Within HSE06, Al1 In1 O4 Zn1 (No. 63) is found to have a formation energy per atom of -2.09 eV per atom.

Ge1 In2 Te3 (No. 44) was studied in r2SCAN, where its formation energy per atom equals -0.25 eV per atom.

Within r2SCAN+U, KCuO2 (C2/m) is found to have a formation energy per atom of -1.09 eV per atom.

Within r2SCAN, Cl1 Tl1 (No. 65) is found to have a formation energy per atom of -1.17 eV per atom. When Cl1 Tl1 (Pm-3m) is measured, the formation enthalpy is -48.6 kcal/mol (298 K).

Within r2SCAN, Al2 C2 Ca1 (No. 164) is found to have a formation energy per atom of -0.36 eV per atom.

Within r2SCAN, Mg1 N2 Ti1 (No. 166) is found to have a formation energy per atom of -1.56 eV per atom.

Be2 O3 Zn1 (No. 44) was studied in HSE06, where its formation energy per atom equals -2.36 eV per atom.

Al1 As1 O2 Si1 Y2 Zn1 (No. 160) was studied in r2SCAN+rVV10, where its formation energy per atom equals -1.91 eV per atom.